Simulation summary

| crystal | symmetry | case | functional | lowest empty surface level below the bottom of the conduction band [eV] | half the trace of the surface stress tensor (tensile positive) [N/m] |
|---|---|---|---|---|---|
| GaAl2P3 | Cc | (010) surface, GaAlP2 termination above Al2P2 | DFT (r2SCAN) | 0.52 | 0.5 |
| iron pyroborate | P-1 | (10-1) surface, O termination above Fe, B and 2 O | r2SCAN+U | 0.18 | -0.1 |
| ferrobustamite (Ca5FeSi6O18) | - | (001) surface, Si termination above 2 O | r2SCAN+U | 0.11 | 0.1 |
| beryllium nitride | P63/mmc | (10-11) surface, half a layer of N termination above 2 Be | DFT (r2SCAN) | 0.95 | 0.9 |